Within r2SCAN+rVV10//rev-vdW-DF2, Ru(acac)2(CO)2* ⟶ Ru(CH3C(O)CHC(CH2)O)(acac)(CO)2* + H* over Ru(0001) at a precoverage of 7.5 O nm⁻² (1.59 nm² cell, acac: acetylacetonate) (remark: the same calculation in rev-vdW-DF2 missed its lab check on clean surfaces' barriers) is found to have a barrier height from the adsorbed reactant to the transition state of 0.11 eV and a transition-state energy relative to that on the clean surface, both referenced to the gas phase of 1.08 eV.
the reaction CH3NH2* → CH3NH* + H* on Al/Cu-terminated θ-CuAl2(101) was studied in rev-vdW-DF2 (remark: this method missed its lab check), where its barrier height from the adsorbed reactant to the transition state equals 0.98 eV and its ETS relative to the gas-phase reactant equals -0.08 eV.